Compound  Symmetry  Case  Method  Remark  Result
reaction Mo(Cp)* + H* → Mo* + CpH* on Si-terminated Mo3Si(110)  -  -  r2SCAN+rVV10//rev-vdW-DF2  the same calculation in rev-vdW-DF2 missed its lab check; a lower minimum lies just before the saddle; only an estimate, as no saddle converged  activation energy relative to the separately adsorbed reactants 2.96 eV
H-elimination step cyclo[C(CHCH)CHCHCHCH]* → cyclo[C(CHC)CHCHCHCH]* + H* on an Ru(0001) slab  -  -  rev-vdW-DF2  this method missed its lab check  activation energy from the adsorbed reactant 0.36 eV
fcc Ir symmetric tilt Σ5 (210)/[001] GB with C solute  -  areal solute density 1/0.83 nm⁻²  RPBE  the same calculation in r2SCAN missed its lab check  segregation energy at the most stable site, relative to an interstitial site in bulk Ir (negative = favorable segregation) -1.52 eV
the gas-phase reaction BH2(NCO) → BH2 + NCO  -  -  a collision-limit estimate on ωB97M(2)//PBE0-D3(BJ)  not checked against measurements  log10 of the upper-bound first-order rate constant (s⁻¹) in the high-pressure limit at 200 °C -46.1; log10 of the upper-bound first-order rate constant (s⁻¹) in the high-pressure limit at 300 °C -34.9; log10 of the upper-bound first-order rate constant (s⁻¹) in the high-pressure limit at 400 °C -27.1
a-InGaZnO (In:Ga:Zn = 5:1:3) with one O atom replaced by N  -  where the host O had bonds of 1.99 Å to Zn and 2.05 and 2.09 Å to In, Fermi level at the bottom of the conduction band, with respect to 1/2 N2 and 1/2 O2  DFT-r2SCAN  a learned potential made the glass; not checked against measurements, and a related check on crystals missed; one site in one model  defect formation energy E^f[X^q] for q = +1 5.49 eV
dissociation of adsorbed MoO(OH)Cl into adsorbed MoO(OH) and Cl on Mo/N-terminated β-Mo2N(001)  -  -  harmonic transition-state theory on optB88-vdW//rev-vdW-DF2  the same calculation in rev-vdW-DF2 missed its lab check on barriers  base-10 logarithm of the forward reaction rate constant in s⁻¹ at 200 °C 11.3; base-10 logarithm of the forward reaction rate constant in s⁻¹ at 300 °C 11.5; base-10 logarithm of the forward reaction rate constant in s⁻¹ at 400 °C 11.6; log10 k_b (s⁻¹ per site, unit coverages) at 300 °C 8.8
TiBr3  R-3  -  r2SCAN+rVV10//rev-vdW-DF2  has imaginary modes; open d shells are described poorly without a U; only collinear orders in a small cell were searched  M_tot per f.u. 1 Bohr magnetons; site magnetic moment (max.) 0.93 Bohr magnetons
additional silver atom in the amorphous Ti35Al15N50 matrix  -  largest interstitial voids as initial sites, relaxed, arithmetic mean over sites  DFT-r2SCAN  a learned potential made the glass  Bader charge of Ag at its equilibrium site -0.11 e; Bader volume of Ag at its equilibrium site 18.8 Å^3; Ag magnetic moment at the energy minimum 0.0 Bohr magnetons; equilibrium distance between Ag and the closest atom 2.29 Å
yttrium and tantalum co-doped tetragonal-phase HfO2 (P42/nmc), at 6.25% and 6.25% of cation sites, respectively  -  ε_xx = ε_yy = 0% referred to the polar phase's (001) plane, this phase's own lowest-energy orientation, one SQS realization, Hf28Y2Ta2O64  DFT (LDA)  the same calculation in r2SCAN+rVV10 missed its lab check; the tetragonal cell is distorted, and is tetragonal only on average; linear only in small fields  mean static k value at fixed strain 43.5; static ε^S_33 in the film frame, with the fourfold axis in the film plane 56.7; minimum principal value of the static relative permittivity tensor at fixed strain 20.2; intermediate principal static dielectric constant at constant strain 45.0; largest eigenvalue of the static dielectric tensor at fixed strain 65.1
aqueous-phase [Co(OH)(H2O)5]+  -  octahedral quartet, three unpaired electrons  B3LYP-D4/C-PCM with no outer waters  -  distance from the most positive H to its bonded O atom 0.971 Å; E_ZPE 350.6 kJ/mol; coordination number of Co 6
Ga-Zn-O in the amorphous phase (Ga:Zn at. ratio 1:2)  -  defect-free quenched configuration #2  HSE06 ΔSCF on r2SCAN geometries  such values missed their lab check; a learned potential made the glass  change in the average O 1s − Ga 2p binding energy difference relative to crystalline β-Ga2O3 -0.18 eV; shift in the average binding-energy separation (O 1s minus Zn 2p) with respect to crystalline ZnO -0.34 eV
Cu  Fm-3m  Mg-S pair (Mg on Cu's site and S on Cu's site), 108-site supercell, 4.40 Å apart, on lattice sites 4.37 Å apart, sharing 2 host neighbours  DFT-r2SCAN  this method missed its lab check on indium's pairs in Cu and Ag  binding energy E_b (positive values indicate an attractive interaction) 0.004 eV
near-interfacial V_In defect containing 2 added H atoms, a-Al2O3 on a-In3GaZn2O8  -  in the amorphous In3GaZn2O8, 2.3 Å away from interface 1  DFT-r2SCAN  one site in one model; one charge is only metastable; the glass itself may hold the carrier; the same calculation in HSE06 missed its lab check  (+2/+1) charge transition level above the VBM of amorphous In3GaZn2O8 -0.07 eV
gas-phase dissociative ionization e⁻ + AuCl(PMe3) → Au(PMe3) + Cl⁺ + 2 e⁻  -  -  B2GP-PLYP-D3(BJ)//ωB97X-D3(BJ)  not checked against measurements  thermochemical threshold E_th(0 K) 17.54 eV
bixbyite diindium trioxide  -  Mg–vacancy complex (Mg_In–Va_In), charge 0, spin 1, on the In site with 6 O at a mean 2.18 Å and the In site with 6 O at a mean 2.19 Å, about C1 symmetry, nucleus: In with 5 O at 2.08 to 2.18 Å, 3.62 Å from the atom with the most spin  DFT-HSE06  the isotropic part lacks core polarization  smallest-magnitude principal component of the indium-115 hyperfine interaction -6.77 MHz; intermediate-magnitude principal value of the ¹¹⁵In hyperfine tensor -8.96 MHz; largest-magnitude principal value of the ¹¹⁵In hyperfine tensor -9.22 MHz
layered hexagonal AlN co-doped with 12.5 cat% B and 12.5 cat% Y, held flat  -  zero stress, one Al36B6Y6N48 special quasirandom structure (SQS)  DFT (LDA)  not checked against measurements  ΔE relative to wurtzite 242.1 meV per formula unit
Pd in place of one Si atom in the top plane of the Si-terminated C54-TiSi2(111) surface  -  axes a < b < c  rev-vdW-DF2  the clean surface is partly reconstructed; metastable, as the impurity lies lower away from the site  signed vertical distance of Pd above the clean slab's top atoms 0.15 Å; Pd displacement from the ideal lattice site 0.16 Å; r(Pd–nearest Si) 2.41 Å; r(Pd–nearest Ti) 2.63 Å; QTAIM charge of Pd -0.76 e; largest shift in a host atom's position 0.09 Å
F-terminated rutile TiO2(110) with terminal and bridging fluorine densities of 5.2 and 5.2 nm⁻², respectively  -  etch step *TiF2 + *O + HF(g) + HF(g) → *TiF2-F + *O-H + HF(g) (HF splitting its H-F bond over TiF2 and O, with a second HF as the proton's relay), site with one Ti initially coordinated to four O (1.86, 1.90, 1.90, 2.02 Å) and two F (1.97, 1.97 Å), 1.15 nm² surface cell  RPBE//r2SCAN+rVV10  not checked against measurements; a better way to the gas may need less; sensitive to the slab's thickness; the surface is metastable, as it has a lower form  desorption energy (E_des) of the gas-phase product -0.08 eV
Al substituting for Si at the coincidence interface of tetragonal WSi2(110) with Ti-terminated TiN(111)  -  solute coverage 1 atom per 0.71 nm², 4:9 coincidence cell, 0.2° rotation, TiN strained 1.2% and 0.4%  RPBE  the same calculation in r2SCAN missed its lab check; an idealized interface, with no sites tried inside the TiN; the conductor would break within itself first  Rice-Wang ΔW_sep per solute, solute retained on the cleaved WSi2 surface (< 0 embrittling) -0.22 eV
rhombohedral lithium metatantalate  R3c, rhombohedral  LiNbO3 prototype, [10-10] tensile loading, all other stresses zero  RPBE  -  tensile stress (true) at 1% extension 1.69 GPa; tensile stress (true) at 2.5% extension 3.93 GPa; tensile stress (true) at 3.8% extension 5.44 GPa; tensile stress (true) at 4.4% extension 6.06 GPa; tensile stress (true) at 5% extension 6.56 GPa; tensile stress (true) at 6.2% extension 6.98 GPa
isolated neutral Ar–V atom pair  -  different orbitals for different spins, lowest state found  scalar-relativistic CCSD(T)  unlike r2SCAN's  net number of unpaired electrons at 1.8 Å 3; net number of unpaired electrons at 2 Å 3; net number of unpaired electrons at 2.2 Å 3; net number of unpaired electrons at 2.4 Å 3; net number of unpaired electrons at 2.6 Å 3; net number of unpaired electrons at 2.8 Å 3
elementary step Al(CH3)F* → Al(CH3)* + F* at the Al/Ni-terminated (110) surface of NiAl  -  -  rev-vdW-DF2  -  d_TS(Al-F), breaking bond 2.80 Å; abs(ν_imag) at the TS, rigid slab 59 1/cm; Q_ads^TS (Bader, net) 0.03 e; ZPE correction to E_a,fwd -0.02 eV
AlEt3 adsorbed on fluorinated wurtzite ZnO(10-10), with 11.9 F per nm²  -  not dissociated, surface concentration 0.75E14 cm-2  rev-vdW-DF2//r2SCAN+rVV10  not checked against measurements; counts from the monomer, though the vapour can be largely dimers; the surface is metastable, as it has a lower form; a bond of the surface opens  E_ads (negative for stable adsorption) -1.66 eV
aqueous-phase peracetic acid oxidation of the Si-Ge bond in a SiH2(OH)-Ge(GeH3)3 cluster representing SiGe  -  1 M etchant, +3 explicit H2O, multi-step oxidation  r2SCAN-D4/SMD//B3LYP-D4  this method missed its lab check; the change with temperature is unreliable; ωB97M-V's barriers for Ge and SiGe are far above those from measured etch rates  common logarithm of the transition-state theory (TST) rate per bond per second in 1 molar etchant at 80 °C 2.7